- AlGaO8P2 in P3221, #154: r2SCAN meta-GGA energy of formation -2.58 eV/atom